DFT results

Task: estimate the the study of doping limits (r2SCAN, against HSE06's band edges) result for tetragonal barium zirconium oxide BaZrO3 (space group I4/mcm).
Answer: p-type Fermi level limit above Ev 0.89 eV and upper limit of the Fermi level under n-type doping, measured down from the CBM -0.67 eV

Q: What does the study of doping limits (r2SCAN, against HSE06's band edges) give for cubic sodium silver oxide Na3AgO (space group Pm-3m)?
A: The p-type Fermi level limit above Ev is 0.97 eV.

Q: What does the study of doping limits (r2SCAN+rVV10, against HSE06's band edges) give for In4SbAsP2 (space group I-42m)?
A: The p-type Fermi level limit above Ev is -0.55 eV and the upper limit of the Fermi level under n-type doping, measured down from the CBM is -0.98 eV.

Task: estimate the the study of doping limits (r2SCAN+rVV10, against HSE06's band edges) result for rhombohedral cesium strontium oxide Cs2SrO2 (space group R-3m).
Answer: p-type Fermi level limit above Ev 0.57 eV, upper limit of the Fermi level under n-type doping, measured down from the CBM -0.21 eV and doping limit (lesser of n-type and p-type) -0.21 eV

Q: What does the study of doping limits (r2SCAN+rVV10, against HSE06's band edges) give for orthorhombic InPO4 (space group Imma)?
A: The p-type Fermi level limit above Ev is 1.27 eV.

Q: What does the study of doping limits (r2SCAN+rVV10, against HSE06's band edges) give for Mo2Te3Se (space group P21/m)?
A: The p-type Fermi level limit above Ev is -1.12 eV and the upper limit of the Fermi level under n-type doping, measured down from the CBM is -0.92 eV.

Task: estimate the the study of doping limits (r2SCAN+rVV10, against HSE06's band edges) result for tetragonal BPS4 (space group I-4).
Answer: p-type Fermi level limit above Ev 0.44 eV and upper limit of the Fermi level under n-type doping, measured down from the CBM 0.85 eV

Q: What does the study of doping limits (r2SCAN, against HSE06's band edges) give for orthorhombic rubidium tin oxide Rb2SnO2 (space group P212121)?
A: The p-type Fermi level limit above Ev is 0.06 eV and the upper limit of the Fermi level under n-type doping, measured down from the CBM is 0.48 eV.

Q: What does the study of doping limits (r2SCAN+rVV10, against HSE06's band edges) give for orthorhombic Ga3Te2Se (space group Cmcm)?
A: The p-type Fermi level limit above Ev is -0.96 eV and the upper limit of the Fermi level under n-type doping, measured down from the CBM is -0.07 eV.

Q: What does the study of doping limits (r2SCAN+rVV10, against HSE06's band edges) give for beta-Ga2Se3?
A: The p-type Fermi level limit above Ev is -0.08 eV and the upper limit of the Fermi level under n-type doping, measured down from the CBM is 0.08 eV.

Task: estimate the the study of doping limits (r2SCAN, against HSE06's band edges) result for chalcopyrite-type ZnSiP2.
Answer: p-type Fermi level limit above Ev -0.07 eV and upper limit of the Fermi level under n-type doping, measured down from the CBM -0.07 eV

Q: What does the study of doping limits (r2SCAN+rVV10, against HSE06's band edges) give for orthorhombic CuAsO2 (space group Pbcm)?
A: The p-type Fermi level limit above Ev is 0.01 eV, the upper limit of the Fermi level under n-type doping, measured down from the CBM is 1.92 eV and the doping limit (lesser of n-type and p-type) is 0.01 eV.